Computed values

| crystal | space group | system | theory | remark | result |
|---|---|---|---|---|---|
| the aqueous equilibrium [Cd(H2O)7]²⁺ + C4H4O6²⁻ ⇌ [Cd(C4H4O6)(H2O)5] + 2 H2O | - | ligand, in any protonation state: L-tartrate | PBE0-D3(BJ)/SMD//B3LYP-D4 with 12 explicit outer waters | the same calculation in ωB97M-V/SMD missed its lab check; the method's mean absolute error on like measurements is 2.2 log units | log10 of the complex formation constant at 25 °C 4.9 |
| one N atom replacing one O atom in amorphous In-Ga-Zn oxide (In:Ga:Zn atomic ratio 4:2:3) | - | on O site, pre-defect bond distances to Ga/In/In = 1.85/2.09/2.14 Å, EC − EF = 0, w.r.t. ½N₂ and ½O₂ | DFT (r2SCAN) | a learned potential made the glass; not checked against measurements, and a related check on crystals missed; a single hole may be bound too weakly; one site in one model | formation energy in charge state 0 4.57 eV |
| Cl/Si(100)-(2×1) (1 ML, one Cl per dimer atom) | - | C atom (in C4H10AlO; bonded to 3 H and C; one of 2 alike) of reacted AlMe2(OiPr) (split into C4H10AlClO (with Cl from the slab, with no bond to the surface) and CH3 (on Si)), 0.85 nm⁻² coverage | PBEsol ΔSCF on r2SCAN+rVV10 geometries | not checked against measurements; other products may be lower | chemical shift of the C 1s binding energy against C with 3 H and one C as neighbours in the free AlMe2(OiPr) molecule -0.88 eV |
| 4H-SiC (P63mc) with P on 2.78% of the Si sites (1.3×10²¹ cm⁻³) | - | periodic array of neutral dopants, site beside 4 C (quasi-cubic), at the undoped r2SCAN lattice, site symmetry 3m | DFT (r2SCAN) | not checked against measurements; another form is close in energy, and other methods may prefer it | mean nearest-neighbour distance of phosphorus 1.825 Å; minimum nearest-neighbor bond length d_min of P 1.823 Å; length of the longest bond between phosphorus and its nearest neighbours 1.826 Å; displacement of the P atom from its ideal lattice site 0.00 Å; average first-nearest-neighbor (1NN) distance at the host site prior to substitution 1.885 Å; mean linear eigenstrain of the cell -0.083 % |
| Pt2Ga | Pmma | r2SCAN structure, axes b < c < a | HSE06 + Boltzmann transport with a constant mean free path | not checked against measurements | transverse Lorentz-force magnetoresistance Δρ/ρ (mean over three axes, B × MFP = 100 T nm) 2.7 %; transverse Lorentz-force magnetoresistance Δρ/ρ (mean over three axes, B × MFP = 1000 T nm) 78 %; ordinary (orbital) longitudinal magnetoresistance averaged over three axes at a field–mean-free-path product of 100 T nm 0.83 %; ordinary (orbital) longitudinal magnetoresistance averaged over three axes at a field–mean-free-path product of 1000 T nm 9.7 % |
| GaInZnO₄ | R3m | Al_Ga, ordered structural model, uncharged defect, orientation-averaged | PBEsol (partly with r2SCAN force constants) + T-matrix and Boltzmann transport | the same calculation in r2SCAN missed its lab check; the real, disordered material conducts heat much less well | concentration of defects at which the phonon thermal conductivity at 300 K falls by 10% 4.6e+20 cm⁻³ |
| adsorbed AlCl₂F on Al-terminated Al₃Ti(110) | - | - | r2SCAN+rVV10//rev-vdW-DF2 | the same calculation in rev-vdW-DF2 missed its lab check | binding energy to the surface (negative if bound) -2.29 eV; formation energy referenced to solid Al and gas-phase HCl, HF and H₂ -5.65 eV |
| In-Ga-Zn oxide (amorphous, 2:1:1 metal atomic ratio) | - | Zn atom (bonded to 4 O; 3.83 Å from the defect) at interstitial H (charge +1; as a hydroxyl; nearest metals Ga at 2.5 Å, Zn at 2.6 Å, In at 2.7 Å, Zn at 2.8 Å and In at 3.0 Å) | DFT (r2SCAN) | such values missed their lab check; a learned potential made the glass; includes a lasting rearrangement of the glass | C_Q (e²qQ/h) of ⁶⁷Zn -14.9 MHz; asymmetry parameter η of the electric field gradient tensor 0.66 |
| complex of TaCl₄I with AlClI₂ formed when TaCl₅ and AlI₃ exchange ligands in the gas phase | - | spin-zero state | ωB97X-D3(BJ) | - | d(Ta–Cl) for the bond broken by the reaction 2.57 Å; tantalum-chlorine bond order from Mayer analysis for the bond that the reaction breaks 0.54; d(Al–I) for the bond broken by the reaction 4.06 Å; aluminum-iodine bond order from Mayer analysis for the bond that the reaction breaks 0.00; Ta-I bond distance (bond that forms during the reaction) 2.64 Å; Mayer bond order (MBO) of the Ta–I bond created during the reaction 1.34 |
| gas-phase ion-pair formation e⁻ + In(C5Me5)Me2 → InMe2⁺ + C5Me5⁻ + e⁻ | - | - | PBE0-D3(BJ)//ωB97X-D3(BJ) | not checked against measurements | minimum energy thermochemically required for the reaction at 0 K 6.79 eV |
| polar dissociation of an isolated Ba(OH)₂ molecule to Ba(OH)⁺ and OH⁻ by electron impact | - | - | CCSD(T)//ωB97X-D3(BJ) | not checked against measurements | minimum energy thermochemically required for the reaction at 0 K 7.25 eV |
| Os | P6₃/mmc | free-standing (0001) nanofilm (thickness 1.51 nm), conduction along [112̄0] at 300 K, 7 atomic planes thick | RPBE on rescaled r2SCAN geometries | not checked against measurements | ballistic conductance per unit width 26.6 G₀/nm; ballistic conductance per unit area 1.35 ×10¹⁵ S/m²; ballistic G/A as a fraction of the bulk value 1.16; CRTA conductivity divided by the bulk value at identical τ 1.01 |
| In-Ga-Zn oxide (amorphous, 4:1:1 metal atomic ratio) | - | O atom (bonded to 3 In and 1 Ga at 1.92 to 2.35 Å), undefected host, quenched structure no. 3 | LAK on r2SCAN geometries | such values missed their lab check; a learned potential made the glass | C_Q (e²qQ/h) of ¹⁷O -2.67 MHz |
| monoclinic HfO₂ | P2₁/c | F_O, charge -1, on the O site with 3 Hf at 2.04 to 2.14 Å, atom: Hf with 6 O at 2.07 to 2.28 Å and 1 F at 2.24 Å, 2.2 Å from the defect | DFT (r2SCAN) | - | ground-state partial charge on hafnium from Bader analysis 2.30 e; Hf Bader charge variation ΔQ with respect to the perfect lattice -0.35 e |
| Si(GeH₃)(OH)₂-GeH₃ cluster model of SiGe at the first transition state of silicon–germanium bond scission by HF₂⁻ in water | - | 3 further explicit waters, etchant at 1 mol/L, associative path; at this point: Si-F forms | B3LYP-D4/C-PCM | - | Si–Ge distance to the leaving group 2.388 Å; imaginary frequency (absolute value) 101 cm^-1; d(Si–F) of the forming bond 2.372 Å; entering group–reaction centre–leaving group angle 80 ° |
| reaction IrCl3* + Si* → IrCl2* + SiCl* on Si-terminated IrSi(011) (axes b < a < c) | - | - | RPBE//rev-vdW-DF2 | a bond is so stretched that an adsorbate may be little more than its pieces; the surface itself rearranges; a lower path, on which other bonds change too, may exist; the path may not begin at the reactant's pose | activation barrier with respect to the separately adsorbed reactants 0.10 eV |
| HfO₂:(La,F) in the polar Pca2₁ phase, 6.25% cation-site La and 3.12% anion-site F | - | stress-free, one Hf₃₀La₂O₆₂F₂ SQS, monodomain, 1 = long axis, 3 = polarization direction with fluorite as the nonpolar reference | DFT (r2SCAN) | not checked against measurements | piezoelectric tensor component e33 -1.34 C/m2; piezoelectric tensor component e31 -2.01 C/m2; piezoelectric tensor component e32 -1.34 C/m2; piezoelectric tensor component e15 -0.34 C/m2; piezoelectric tensor component e24 0.66 C/m2 |
| H_i in amorphous Ga₂O₃ | - | 180-atom model no. 4 | DD-PBE0 + transition-state theory with r2SCAN prefactors | a learned potential made the glass; the activation energy is too high, to judge by measurements | log₁₀ Dq (cm² s⁻¹), q = +1, at 100 °C -18.0; log₁₀ Dq (cm² s⁻¹), q = +1, at 200 °C -14.6; log₁₀ Dq (cm² s⁻¹), q = +1, at 300 °C -12.3; log₁₀ Dq (cm² s⁻¹), q = +1, at 400 °C -10.8 |
| gaseous 1,3,5-C6H3F3 | - | name: 1,3,5-trifluorobenzene | B2GP-PLYP-D3(BJ)//ωB97X-D3(BJ) | the ion is at best metastable | adiabatic electron affinity Eea -0.60 eV |
| BiNi₂Y₅ | I4/mcm | cell and coordinates from the r²SCAN meta-GGA | LAK | - | average Fermi velocity 2.26 ×10⁵ m/s |
| gas-phase dissociative electron attachment e⁻ + SnCl2(OEt) → SnCl2 + OEt⁻ | - | - | PBE0-D3(BJ)//ωB97X-D3(BJ) | not checked against measurements | minimum energy thermochemically required for the reaction at 0 K -0.22 eV |
| gaseous C7H6 (SMILES [CH]c1ccccc1) | - | - | ωB97M-V//ωB97X-D3(BJ) | not checked against measurements; a ground state's spin is unsure | adiabatic electron affinity Eea 1.19 eV |
| Sc in place of Al paired with Sc in place of Al at the 180° domain wall on (10-10) in wurtzite AlN | - | the zigzag inversion boundary IDB*, charge 0, defect at (0.333, 0.667, 0) and (-0.667, -0.333, 0) of the non-polar parent's cell, one defect per 93 Å² of wall | r2SCAN+rVV10 | - | minimum Sc bond length at the lowest-energy domain-wall site 2.02 Å; q_Bader(Sc) at the most stable domain-wall site 1.87 e; smallest Sc bond length, lower-energy domain 2.02 Å; Bader atomic charge of Sc in the domain where it is most stable 1.87 e |
| gas-phase ion-pair formation e⁻ + (SiMeCl2)2 → CH3SiCl2SiCl2CH2⁺ (rearranged) + H⁻ + e⁻ | - | parent molecule: 1,1,2,2-tetrachloro-1,2-dimethyldisilane | ωB97M-V//ωB97X-D3(BJ) | not checked against measurements | minimum energy thermochemically required for the reaction at 0 K 9.23 eV |